Simulation summary

At the MACE-MPA-0+D3(BJ) (machine-learned potential) level, ScIn2AlO6 in R3 shows an elastic constant C44 of 77.97 GPa and a Poisson's ratio (Hill average) of 0.300.

At the WC level, PbSnSTe (11-20) in R3m (6.5-Å-thick slab) shows an electron affinity of 4.05 eV.

According to PBE, a sheet of C4As3PTe2 (remark: doubtful: it includes the strain energy of another functional's geometry) has an energy of mixing from C2As2Te and C2P2Te as such sheets of -2.538 meV/atom.

According to HSE06, a two-dimensional (2D) nanosheet of arsenic triselenide (As2Se3) has an ionization potential of 5.62 eV.

According to PBE, a neutral silicon vacancy (V_Si) in willemite-II silicon nitride (calculated in a cell of 28 atoms) has a net spin moment of the cell of 4 μB and a largest spin moment on one atom of 0.427 μB.

According to MACE-MPA-0 (machine-learned potential), a neutral bismuth antisite on the indium site (Bi_In) (site 1 of 2) in InAlAsBi in Pm (vs. pure elements, 32 atoms/cell) has a formation energy of 0.69 eV.

At the PBE+D3(BJ) level, a sheet of In3GaSe4 in Cm (1 layer) (remark: doubtful) shows an electron affinity of 4.41 eV.

At the rVV10 level, a two-dimensional (2D) nanosheet of MoSeTe in P3m1 (number of layers: 1) (remark: doubtful) shows an ionization potential of 5.62 eV.

According to LDA, Sr2RuPbO6 in C2/m (remark: doubtful: it includes the strain energy of another functional's geometry) has an energy of mixing from SrRuO3 and SrPbO3 in the Cmcm structure of 43.00 meV/atom.

At the PBEsol level, the (100) surface of ThPd2Si2 in I4/mmm (8.4 Å film) shows a surface energy of 1.86 J/m2.

At the PBEsol level, anatase hafnium oxide (0 0 1) in I41/amd (5.2-Å-thick slab) shows a mean distance to the nearest neighbour of 2.042 Å, a distance between the film's outermost nuclei of 3.621 Å and a shortest distance between two atoms of 2.032 Å.

According to PBE+D3(BJ), a two-dimensional (2D) nanosheet of ZrTiN2Cl2 in P2/m (number of layers: 1) has a mean distance to the nearest neighbour of 2.231 Å, a height between the outermost atoms of 6.147 Å, a lattice constant a of 3.489 Å and a lattice constant b of 6.023 Å.

At the PBE level, a (0 0 1)-oriented surface of cadmium antimonide (CdSb) in Pbca (4.4-Å-thick slab) shows a mean distance to the nearest neighbour of 2.775 Å, a distance between the film's outermost nuclei of 2.308 Å and a shortest distance between two atoms of 2.775 Å.

At the PBEsol level, body-centered cubic tantalum (1 1 0) (11.6-Å-thick slab) shows a mean distance to the nearest neighbour of 2.776 Å, a distance between the film's outermost nuclei of 9.069 Å and a shortest distance between two atoms of 2.760 Å.

According to SevenNet-l3i5 (machine-learned potential), NbSiC2 (11-20) in P3m1 (8.0-Å-thick slab) has a surface energy of 1.57 J/m2.

According to PBEsol, tetragonal potassium bifluoride (1 0 0) (11.2-Å-thick slab) has an ionization potential of 8.31 eV.

At the PBE level, a neutral W vacancy in WMoO6 in P4mm (32-atom cell) shows a mean outward shift of the defect site's first shell of neighbours of 0.005 Å and a largest shift of a host atom of 0.294 Å.

At the HSE03 level, a neutral selenium vacancy (V_Se) (site 4 of 6) in a sheet of BiSb3Se6 (calculated in a cell of 20 atoms) (remark: doubtful: the step to a band edge, which was taken from another method's bands, may not hold here) shows a work function of 4.85 eV.

At the PBE+D3(BJ) level, a two-dimensional (2D) nanosheet of β-H2CdO2 (layer count 4) (remark: doubtful) shows a hole mass (harmonic mean over directions) of 1.078 m_e.

According to PBEsol+D3(BJ), the (100) surface of MgO in P42/mnm (13.9 Å film) has a calculated band gap of 2.91 eV. Experiment gives bulk MgO (Fm-3m) a band gap of 7.6 eV.

According to PBEsol, the (11-20) surface of L11 PtPd in R-3m (6.9 Å film) has a density of states within about 0.2 eV of the Fermi level of 1.820 states/eV per atom.

According to r2SCAN+D3(BJ), alpha-sodium azide (1 0 0) (17.7-Å-thick slab) has an electron affinity of 1.24 eV.

At the PBE level, TiSiC2 (11-20) in P3m1 (6.4-Å-thick slab) shows an electron affinity of 3.63 eV.

At the PBE+D3(BJ) level, the (010) surface of GaAl3As3Sb in Cm (10.2 Å film) (remark: doubtful: it includes the strain energy of another functional's geometry) shows a surface energy of 0.89 J/m2.